First-principles data

With HSE06, we obtain for sodium cadmium bromide (Na₂CdBr₄) in Cmmm (uniaxially strained by -2.25% along [001]) a calculated bandgap of 4.4 eV.
Calculations on Ti4PbC2Se in P-6m2 (on the lattice of Zr4PbC2Se) with HSE06 yield a calculated bandgap of 0.0 eV.
With r2SCAN, we obtain for the Pt-Ag-Cu compound Pt₃AgCu₄ in P2/m a calculated bandgap of 0.0 eV.
Calculations on PtS2 in P63mc (on the lattice of PbS2) with HSE06 yield a calculated bandgap of 1.4 eV. Experimentally, unstrained PtS2 (P-3m1) has a band gap of 0.95 eV.
With rVV10, we obtain for PbH3BrClF in Pnma a calculated bandgap of 2.2 eV.
With HSE06, we obtain for strontium tin sulfide (SrSnS₂) in Amm2 a calculated bandgap of 0.7 eV.
Calculations on barium lanthanum tantalum oxide (Ba₂LaTaO₆) in P2₁/c with sX-LDA yield a calculated bandgap of 4.7 eV.
Calculations on Sc4Ag2LiAl in R-3m with HSE06 yield a calculated bandgap of 0.0 eV.
With LDA, we obtain for YFe2Sn2 in I4/mmm a calculated bandgap of 0.0 eV.
With HSE06+D3, we obtain for HfS2 in Fd-3m a calculated bandgap of 1.3 eV. As measured, HfS2 (hexagonal) has a band gap of 2.0 eV (indirect).
With rev-vdW-DF2, we obtain for lead cadmium selenide (PbCdSe₂) in P6₃mc a calculated bandgap of 1.0 eV.
Calculations on silver gallium telluride (AgGaTe₂) in Ima2 with mBEEF yield a calculated bandgap of 0.0 eV. Experimentally, AgGaTe2 (chalcopyrite, I-42d) has a band gap of 1.32 eV (direct).
Calculations on Si₂H₂Cl₄ in P2₁/c (+1.5% [001] uniaxial strain, lateral dimensions fixed) with HSE06 yield a calculated bandgap of 5.8 eV.
With evGW0@r2SCAN, we obtain for Na₃Ba₃As₂Bi in P-62m a calculated bandgap of 1.6 eV.
With HSE06, we obtain for strontium lead hafnium oxide (SrPbHf₂O₆) in Imm2 (biaxially strained by -0.75% in the (100) plane) a calculated bandgap of 4.7 eV.
Calculations on the Nb-Ru-Ir-Cu compound NbRuIrCu in Pmmm (biaxially strained by -1.2% in the (001) plane) with vdW-DF yield a calculated bandgap of 0.0 eV.
With DD-RSH-CAM, we obtain for alpha-quartz SiO2 in P3221 a calculated bandgap of 10.8 eV. When it is measured, the band gap is 9.0 eV (quartz, approximate).
Calculations on the Al-Zr-Sc-Sn compound AlZrSc₅Sn in Amm2 with HSE06 yield a calculated bandgap of 0.0 eV.
Calculations on C₈H₄Cl₂N₂ in C2/c (under 4 GPa) with r2SCAN+D3(BJ)-ATM yield a calculated bandgap of 2.3 eV.
Calculations on magnesium gold antimonide (MgAuSb) in F-43m (biaxially strained by -1% in the (001) plane) with HSE06 yield a calculated bandgap of 0.0 eV.
With HSE06, we obtain for the Mg-Zr-Pt-Zn compound MgZr₂Pt₄Zn in R-3m (ordered R-3m structure with 100% unlike-atom pairs) a calculated bandgap of 0.0 eV.
Calculations on magnesium tungsten nitride (Mg₃WN₄) in C2/m (biaxially strained by +0.5% in the (001) plane) with HSE06 yield a calculated bandgap of 3.1 eV.
With HSE06, we obtain for BaTl₂Se₂O₈ in R-3m (applied [0001]–[11-20] shear of +5.4%) a calculated bandgap of 5.4 eV.
With HSE03, we obtain for titanium cobalt iridium silicide (TiCo₂IrSi₅) in P3m1 a calculated bandgap of 0.0 eV.